According to r2SCAN, AlBe6CuLi in P3m1 has a modulus of rigidity of 113 GPa and an elastic modulus of 253 GPa.

At the PBEsol level, NiTeSe in Pnma shows a cell volume per atom of 19.3 Å^3/atom.